Simulation summary

α-cristobalite SiO2(101) with 4.9 single silanols per nm², C atom (bonded to 3 H and C; one of 8 alike) of intact adsorbed Zr(OiPr)4, coverage 0.61 per nm²; HSE06 ΔSCF on r2SCAN+rVV10 geometries (remark: not checked against measurements; at best metastable, as a reacted form is lower); core-level C 1s binding-energy shift (relative to C bonded to 3 H and C in gaseous Zr(OiPr)4): -0.16 eV
adsorbate-free Ru (0001) facet, C atom (in C6H5S; bonded to H and 2 C, and to Ru of the surface; C-C 1.44 Å, C-surface Ru 2.18 Å; one of 2 alike) of reacted PhSH (split into C6H5S (on Ru) and H (on Ru)), coverage 0.99 per nm²; RPBE ΔSCF on r2SCAN+rVV10 geometries (remark: not checked against measurements; other products may be lower); core-level C 1s binding-energy shift (relative to C bonded to H and 2 C in gaseous PhSH, C-C 1.39 Å, the higher in binding energy of 2 such, after adding the adsorbate-free surface's work function): -1.18 eV
amorphous Al2O3 surface at a coverage of 7.2 OH per nm², C atom (bonded to 3 H and N; one of 4 alike) of intact adsorbed SiMe2(NMe2)2, coverage 0.90 per nm²; PBEsol ΔSCF on r2SCAN+rVV10 geometries (remark: not checked against measurements; one small patch, and a learned potential made the glass; the surface is metastable, as it has a lower form); carbon 1s core-level shift (CLS) vs. the C atom with 3 H and one N as nearest neighbours in the free SiMe2(NMe2)2 molecule: 0.12 eV
amorphous HfO2 surface at a coverage of 6.7 OH per nm², C atom (bonded to 3 H and Si; one of 3 alike) of intact adsorbed trimethyl(pyrrolidino)silane, coverage 0.84 per nm²; HSE06 ΔSCF on r2SCAN+rVV10 geometries (remark: not checked against measurements; one small patch, and a learned potential made the glass); core-level C 1s binding-energy shift (relative to C bonded to 3 H and Si in gaseous SiMe3(NC4H8)): -0.48 eV
adsorbate-free W (110) facet, C atom (bonded to 2 H, N and C) of intact adsorbed BuNH2, coverage 0.88 per nm²; PBEsol ΔSCF on r2SCAN+rVV10 geometries (remark: not checked against measurements); core-level C 1s binding-energy shift (relative to C bonded to 2 H, N and C in gaseous BuNH2, after adding the adsorbate-free surface's work function): -0.47 eV
unpassivated germanium (100) in the p(2×2) tilted-dimer structure, C atom (bonded to 2 F and C, and to Ge of the surface; C-F 1.36 to 1.37 Å, C-C 1.50 Å, C-surface Ge 2.03 Å) of intact adsorbed hexafluorobutadiene, coverage 0.78 per nm²; HSE06 ΔSCF on r2SCAN+rVV10 geometries (remark: not checked against measurements); BE(C 1s) − BE(C 1s, C bonded to 2 F and C in C4F6 gas): -2.67 eV
(0001) face of wurtzite-structure ZnO after hydroxylation, carrying 5.6 OH bridges per nm², C atom (in C2H3O2; bonded to 2 O and C) of the adsorbed product of the step OH* + AcOH → OAc* + H2O, coverage 0.92 per nm²; PBEsol ΔSCF on r2SCAN+rVV10 geometries (remark: not checked against measurements; the slab has an unscreened polarization field; the product may have lower forms; less sure, as electrons probably drifted into a level that the hole pulls down); BE(C 1s) − BE(C 1s, C bonded to 2 O and C in AcOH gas): -3.49 eV
bare Cu2O(111), C atom (bonded to H and 2 O) of intact adsorbed HCOOH, coverage 0.81 per nm²; r2SCAN ΔSCF on r2SCAN+rVV10 geometries (remark: not checked against measurements; another termination may be more stable; the surface is metastable, as it has a lower form; partly dissociated, with a bond stretched by over 18%; includes a rearrangement of the slab; less sure, as electrons probably drifted into a level that the hole pulls down); C 1s core-electron binding energy shift (ΔCEBE) from C attached to H and 2 O in gaseous HCOOH: -2.68 eV; final-state (screening) contribution to the C 1s binding-energy shift relative to C bonded to H and 2 O in gaseous HCOOH: -3.43 eV
H/Si0.5Ge0.5(100)-(2×1) with two H per dimer, one on each atom, C atom (in C2H6Ga; bonded to 3 H and Ga; one of 2 alike) of the adsorbed product of the step Si-H* + GaMe3 → Si-GaMe2* + CH4, coverage 0.82 per nm²; PBEsol ΔSCF on r2SCAN+rVV10 geometries (remark: not checked against measurements; one random arrangement of the alloy; the product may have lower forms); C 1s BE shift relative to C coordinated to 3 H and one Ga in trimethylgallium (TMG) vapor: -1.08 eV
(2×1)-reconstructed Si(100) surface with each dimer atom capped by one F, C atom (in C7H5CoO2; bonded to H, 2 C and Co; one of 5 alike) of reacted CoCp(CO)2 (inserted into a surface Si-Si bond), coverage 0.85 per nm²; r2SCAN ΔSCF on r2SCAN+rVV10 geometries (remark: not checked against measurements; other products may be lower); core-level C 1s binding-energy shift (relative to C bonded to H, 2 C and Co in gaseous CoCp(CO)2): -0.41 eV
hydroxylated monoclinic ZrO2(-111), with 4.5 bridging OH per nm², C atom (bonded to 3 H and C; C-C 1.53 Å) of intact adsorbed AlEt3, coverage 0.75 per nm²; r2SCAN ΔSCF on r2SCAN+rVV10 geometries (remark: not checked against measurements; a bond of the surface opens); ΔEB(C 1s) relative to C bound to 3 H and C in the free Al(C2H5)3 molecule: -1.07 eV; carbon 1s initial-state core-level shift relative to C bonded to 3 H and C in gaseous AlEt3: 0.12 eV; carbon 1s shift, final-state (screening) part, relative to C bonded to 3 H and C in gaseous triethylaluminum: -1.19 eV
bare TiN(100), C atom (bonded to 3 F and C; one of 2 alike) of intact adsorbed hexafluoroacetylacetone (enol), coverage 0.86 per nm²; RPBE ΔSCF on r2SCAN+rVV10 geometries (remark: not checked against measurements; at best metastable, as a reacted form is lower); core-level C 1s binding-energy shift (relative to C bonded to 3 F and C in gaseous Hhfac, a mean over 2 such atoms, after adding the adsorbate-free surface's work function): -4.04 eV
Ir(111), with a quarter layer of O in fcc hollows (2×2), C atom (bonded to 3 H and N; C-N 1.36 Å; one of 2 alike) of intact adsorbed HfCp(NMe2)3, coverage 0.98 per nm²; r2SCAN ΔSCF on r2SCAN+rVV10 geometries (remark: not checked against measurements); EB(C 1s) + Φ(adsorbate-free surface) − EB(C 1s, C bonded to 3 H and N in gas-phase HfCp(NMe2)3): -0.32 eV
β-Si3N4(0001) surface with 6.0 NH2 and 6.0 NH groups per nm², C atom (in C2H10N3Si; bonded to 3 H and N; one of 2 alike) of the adsorbed product of the step N-SiH(NMe2)2* + N2H4 → N-SiH(NMe2)(NHNH2)* + HNMe2 (earlier: SiH(NMe2)3 binds at N-H and loses NMe2 as HNMe2), coverage 0.67 per nm²; r2SCAN ΔSCF on r2SCAN+rVV10 geometries (remark: not checked against measurements; the product may have lower forms); C 1s core-level shift relative to C bonded to 3 H and N in gas-phase SiH(NMe2)3: -1.18 eV; initial-state C 1s binding-energy shift vs. C bound to 3 H and N in gas-phase tris(dimethylamino)silane (TDMAS): -0.27 eV; screening part of the carbon 1s chemical shift, ref. C bound to 3 H and N in gaseous 3DMAS: -0.91 eV
monoclinic gallium(III) oxide, C_O–Sn_Ga center, charge -1, on the O site with 4 Ga at 1.87 to 2.07 Å and the Ga site with 6 O at 1.94 to 2.07 Å, atom: C with 3 Ga at 1.88 to 1.97 Å and 1 Sn at 2.06 Å, part of the defect; r2SCAN ΔSCF (remark: such values missed their lab check; less sure, as charge may have moved towards the hole); C 1s XPS chemical shift vs. interstitial C (q = +4): -11.23 eV; final-state contribution to the C 1s core-level shift relative to interstitial C in charge state +4: -1.26 eV
GaAs(110) (clean surface), C atom (bonded to 3 H and N; one of 8 alike) of intact adsorbed Ti(NMe2)4, coverage 0.74 per nm²; r2SCAN ΔSCF on r2SCAN+rVV10 geometries (remark: not checked against measurements); carbon 1s core-level binding-energy shift relative to C bonded to 3 H and N in gaseous Ti[N(CH3)2]4, mean of 8 atoms of this kind: 0.37 eV; initial-state part of the C 1s shift (relative to C bonded to 3 H and N in gaseous Ti(NMe2)4, a mean over 8 such atoms): 1.58 eV; final-state (screening) part of the C 1s shift (relative to C bonded to 3 H and N in gaseous Ti(NMe2)4, a mean over 8 such atoms): -1.21 eV
adsorbate-free Rh (111) facet, C atom (bonded to 2 H and 2 C; one of 2 alike) of intact adsorbed Ru(EtCp)2, coverage 1.01 per nm²; RPBE ΔSCF on r2SCAN+rVV10 geometries (remark: not checked against measurements; partly dissociated, with a bond stretched by over 18%); core-level C 1s binding-energy shift (relative to C bonded to 2 H and 2 C in gaseous Ru(EtCp)2, after adding the adsorbate-free surface's work function): -0.58 eV
adsorbate-free Cu (111) facet, C atom (in CO; bonded to O, and to 3 Cu of the surface) of the adsorbed product of the step CCTBA → CO* + C11H10Co2O5* (CCTBA dissociates at its Co-C bond), coverage 1.14 per nm²; RPBE ΔSCF on r2SCAN+rVV10 geometries (remark: not checked against measurements; the product may have lower forms); core-level C 1s binding-energy shift (relative to C bonded to O and Co in gaseous CCTBA, a mean over 6 such atoms, after adding the adsorbate-free surface's work function): -2.77 eV
4H-silicon carbide, Sc_Si–C_i center, 4H polytype, charge -1, on the Si site with 4 C at 1.88 to 1.89 Å and the C site with 4 Si at 1.89 Å, atom: C with 1 C at 1.35 Å, 1 Si at 1.72 Å and 1 Sc at 2.10 Å, part of the defect; PBEsol ΔSCF on r2SCAN geometries (remark: such values missed their lab check; less sure, as charge may have moved towards the hole); C 1s XPS chemical shift vs. the mean of all carbon sites in the defect-free crystal: -0.45 eV
pristine (101) facet of anatase TiO2, C atom (bonded to O, and to Ti of the surface) of intact adsorbed CO, coverage 0.86 per nm²; PBEsol ΔSCF on r2SCAN+rVV10 geometries (remark: not checked against measurements; less sure, as electrons probably drifted into a level that the hole pulls down); EB(C 1s) − EB(C 1s, C bonded to O in CO gas): -2.30 eV
pristine NiSi(010) in the Pnma setting with b as the smallest lattice parameter, C atom (bonded to 3 H and C; one of 9 alike) of intact adsorbed Ta(NtBu)(NEt2)3, coverage 0.44 per nm²; PBEsol ΔSCF on r2SCAN+rVV10 geometries (remark: not checked against measurements; the thin slab distorts; the surface is metastable, as it has a lower form); core-level C 1s binding-energy shift (relative to C bonded to 3 H and C in gaseous Ta(NtBu)(NEt2)3, a mean over 9 such atoms, after adding the adsorbate-free surface's work function): 0.35 eV
adsorbate-free (111) surface of CoSi2 with Si/Co/Si as its top three atomic layers, C atom (bonded to O and Co, and to Co of the surface) of intact adsorbed Co2(CO)8, coverage 0.91 per nm²; PBEsol ΔSCF on r2SCAN+rVV10 geometries (remark: not checked against measurements; at best metastable, as a reacted form is lower); core-level C 1s binding-energy shift (relative to C bonded to O and Co in gaseous Co2(CO)8, a mean over 6 such atoms, after adding the adsorbate-free surface's work function): -3.37 eV
adsorbate-free Pt (111) facet, C atom (bonded to H and 2 O) of intact adsorbed HCOOH, coverage 0.94 per nm²; RPBE ΔSCF on r2SCAN+rVV10 geometries (remark: not checked against measurements); ΔBE(C 1s) vs. C bonded to H and 2 O in HCOOH(g) (adsorbate-free surface work function added): -2.53 eV
adsorbate-free Mo (110) facet, C atom (in C8H13Pt; bonded to H, 2 C and Pt, and to Mo of the surface) of the adsorbed product of the step Pt(MeCp)Me3 → Pt(MeCp)Me2* + Me*, coverage 0.89 per nm²; r2SCAN ΔSCF on r2SCAN+rVV10 geometries (remark: not checked against measurements; the product may have lower forms); core-level C 1s binding-energy shift (relative to C bonded to H, 2 C and Pt in gaseous Pt(MeCp)Me3, C-C 1.43 Å, C-Pt 2.33 Å, after adding the adsorbate-free surface's work function): -1.05 eV; initial-state part of the C 1s shift (relative to C bonded to H, 2 C and Pt in gaseous Pt(MeCp)Me3, C-C 1.43 Å, C-Pt 2.33 Å, after adding the adsorbate-free surface's work function): 1.38 eV; final-state (screening) part of the C 1s shift (relative to C bonded to H, 2 C and Pt in gaseous Pt(MeCp)Me3, C-C 1.43 Å, C-Pt 2.33 Å, after adding the adsorbate-free surface's work function): -2.43 eV